MS2 run on NbSn2S2Se4 in P3m1, +1.2% (0001) biaxial strain finished: density of states within about 0.2 eV of the Fermi level = 0.598 states/eV per atom
GGA-PBEsol run on HfTa2TiO8 in P2/m, at 5 GPa finished: density of states within about 0.4 eV of the Fermi level = 0.392 states/eV per atom, spin polarisation near the Fermi level = 37.19 %, largest spin moment on one atom = 0.549 μB